Task: estimate the PBEsol result for the (110) surface of Hf2Zr2NbN5 [I4mm] (9.0 Å film).
Answer: specific surface energy 1.59 J/m²